First-principles data

At the DFT-LDA level, Ni7Sn (P-6m2) (on the lattice of Ni7Ge) shows a DOS near E_F (about ±0.2 eV) of 1.561 states/eV per atom, a spin polarization around the Fermi energy of -40.82 % and a largest atomic spin magnetic moment of 0.331 μB. At the GGA-PBEsol level, SrPdNiGa5 (Imm2, No. 44) ([100], [001] shear strain component = +6.75%) shows a DOS near E_F (about ±0.2 eV) of 0.306 states/eV per atom, a strain energy per atom of 10.04 meV/atom and a shear stress of 2.708 GPa. According to SCAN, NbCu (P4/nmm, No. 129) has a DOS near E_F (about ±0.2 eV) of 0.959 states/eV per atom and an average Fermi velocity of 2.875 10⁵ m/s. According to PBEsol+SOC, Sc5GaTe4 (I4/m, No. 87) (0.5 GPa) has a DOS near E_F (about ±0.2 eV) of 0.519 states/eV per atom. At the DFT-LDA level, Pd6AuIn2 (C2/m, No. 12) shows a DOS near E_F (about ±0.2 eV) of 0.420 states/eV per atom. At the TM level, Ca3Cu2O5 (Immm, No. 71) shows a DOS near E_F (about ±0.2 eV) of 0.233 states/eV per atom. At the LAK level, Zr2Ti4GeAs2 (Amm2, No. 38) shows a DOS near E_F (about ±0.2 eV) of 0.404 states/eV per atom. According to HSE, Mn6CN2 (P-31m) (at 5 GPa) has a DOS near E_F (about ±0.2 eV) of 0.391 states/eV per atom, a spin polarization around the Fermi energy of -19.11 % and a largest atomic spin magnetic moment of 3.369 μB.